[Boltzmann transport at a constant relaxation time (r2SCAN's bands fitted to HSE06's, with spin-orbit coupling)] Ti₈O₁₃ (space group R3̄), temperature: 300, bands: hse06, doping: 19: thermoelectric power from the band structure alone for 10¹⁹ holes/cm³ at 300 K = 314 uV/K, hole conductivity effective mass at 300 K and a carrier concentration of 10¹⁹ cm⁻³ = 0.79 m₀, complexity factor at 300 K under 10¹⁹ cm⁻³ hole doping = 1.7, p-type power factor maximised over carrier concentration at 300 K for a 10 fs scattering time = 16.5 μW/(cm K²), p-type PF_max (best axis, 300 K, τ = 10 fs) = 28.4 μW/(cm K²), peak σS² along the most favourable axis relative to σS² along the least favourable axis at equal p-type doping (300 K) = 2.6